First-principles data

With r²SCAN on r²SCAN+rVV10 geometries, we obtain for a Ti atom (in Cl3Ti; bonded to 3 Cl, and to P of the surface) of the adsorbed product of the step TiCl4 → TiCl3* + Cl* on bare InP(110) (coverage 0.68 per nm²) (remark: the product may have lower forms; less sure, as electrons probably drifted into a level that the hole pulls down) a final-state partial charge on Ti from Bader analysis, including the charge of the core hole of 1.50 e and an adsorbate's uptake of Bader electrons in response to core ionisation (overstates the charge transfer) of 0.94. With r²SCAN on r²SCAN+rVV10 geometries, we obtain for a surface Ti atom (bonded to 4 O and F, and to I of the adsorbate; 1.7 Å below the adsorbate-free surface's top heavy atom) beside reacted SiH2I2 (split into FH2ISi (with F from the slab, with no bond to the surface) and I (on Ti)) on fluorinated anatase TiO2(101), with 5.2 terminal F and 5.2 bridging F per nm² (adsorbed at a surface density of 0.86 × 10¹⁴ per cm²) (remark: other products may be lower) a ground-state q_Bader(Ti) of 2.19 e. With DFT (r2SCAN), we obtain for a Ti atom (bonded to 2 O at 1.92 to 2.06 Å, 4 N at 2.01 to 2.64 Å and 1 C at 2.08 Å; bonded to the added C; 0.4 Å outside the electrode's outer plane) at C on N's site (in the electrode's outer plane) in a stack of TiN(001)/m-ZrO2(010)/TiN(001) stack with 5.5 extra O atoms per nm² (remark: one small model of the interface) a q_Bader(Ti) in the ground state of 2.04 e. With DFT (r2SCAN), we obtain for a Ti–O defect pair (Ti_Si–O_i) in 4H-carborundum in P63mc (4H polytype, charge -2, on the Si site with 4 C at 1.88 to 1.89 Å, atom: Ti with 1 O at 1.90 Å and 4 C at 2.06 to 2.11 Å, part of the defect) a Ti Bader charge q (ground state) of 1.83 e. Calculations on a Ti atom (bonded to 4 Br, and to N of the surface) of intact adsorbed TiBr4 on TiN(100) (clean surface) (adsorbed at a surface density of 0.86 × 10¹⁴ per cm²) with r²SCAN on r²SCAN+rVV10 geometries yield a ground-state q_Bader(Ti) of 1.66 e, a final-state partial charge on Ti from Bader analysis, including the charge of the core hole of 1.30 e and an adsorbate's uptake of Bader electrons in response to core ionisation (overstates the charge transfer) of 1.27.